First-principles data

## zincblende gallium arsenide, manganese on the gallium site, charge 0, spin 2, about C3v symmetry, nucleus: Ga with 4 As at 2.44 to 2.46 Å, 4.01 Å from the atom with the most spin, mean of 3 alike
PBEsol on HSE06 geometries results
remark: the isotropic part lacks core polarization
isotropic ⁶⁹Ga hyperfine coupling a: 21.6 MHz
axial ⁶⁹Ga hyperfine coupling b (A∥ = a + 2b): 0.77 MHz

## slab of orthorhombic Hf0.5Zr0.5O2 between the (001) faces of two tungsten electrodes, W atom (bonded to 1 H at 1.79 Å, 1 O at 2.27 Å and 7 W at 2.64 to 3.28 Å; bonded to the added H; in the electrode's outer plane that the polarization points towards) at interstitial H (1.4 Å outside the electrode's outer plane that the polarization points towards) in a stack
LAK ΔSCF on r2SCAN geometries results
remark: atoms' shifts narrowly missed their lab check; one small model of the interface
core-level W 4f binding-energy shift (relative to the same atom without the defect): 0.14 eV

## ScCp2Cl adsorbed on Al/Sc-terminated Al3Sc(111) precovered with 5.4 C2H5 per nm², slab cell with a surface area of 2.03 nm²
rev-vdW-DF2 results
remark: this method missed its lab check on clean surfaces; it binds differently on the clean surface
change in adsorption energy from the clean surface (positive if weaker): 0.69 eV

## p(2×2)-O/Pt(111) (0.25 ML, fcc hollow), surface O atom (bonded to 2 Pt, and to Ru of the adsorbate; 0.3 Å above the adsorbate-free surface's top heavy atom) beside the adsorbed product of the step Ru(dmbd)(CO)3 → Ru(dmbd)(CO)2* + CO* (dmbd = 2,3-dimethylbutadiene), at a coverage of 0.94/nm²
r2SCAN ΔSCF on r2SCAN+rVV10 geometries results
remark: its lab check passed, but had no case like this; the program warned about the relaxation's electronic state; the product may have lower forms
core-level O 1s binding energy (from the Fermi level, calibrated to one measured line): 529.58 eV